Simulation summary

Within optB88-vdW//rev-vdW-DF2, the (10-11) face of Pd₂Si in P-62m (outer planes as cut: Si/PdSi/Si/Pd at depths of 0.0/0.5/1.0/1.2 Å) (remark: not checked against measurements) is found to have an E_surf (at mid-range chemical potentials) of 1.5 J/m^2. CHOH(ads) → CH(ads) + OH(ads) on C49-TiSi₂(021) (Si termination, a < c < b) was studied in harmonic transition-state theory on optB88-vdW//rev-vdW-DF2 (remark: the same calculation in rev-vdW-DF2 missed its lab check on barriers), where its log10 k_f(200 °C) in s⁻¹ equals 6.2, its log10 k_f(300 °C) in s⁻¹ equals 7.4, its log10 k_f(400 °C) in s⁻¹ equals 8.3 and its log10 of the reverse rate constant in s⁻¹ at 300 °C, per site at unit coverages equals -12.2.